Simulation summary

r2SCAN predicts that an O atom (bonded to 1 Ga and 2 Zn; 3.12 Å from the defect) at an O vacancy (charge +2; the missing O was bonded to 1 Ga and 2 Zn; nearest metals Zn at 2.6 Å, Zn at 2.8 Å, Zn at 2.9 Å, Ga at 2.9 Å and Ga at 3.5 Å) in non-crystalline InGaZnO4 (remark: not checked against measurements; a learned potential made the glass; without the cell's charged background, about 0.2 eV higher per unit of positive charge; with the core hole its sign may differ) has an O 1s XPS binding energy shift (initial-state approximation) referenced to the mean of all O sites in the defect-free film of 0.20 eV and an initial-state ΔBE(O 1s) vs. the same atom without the defect of 0.39 eV.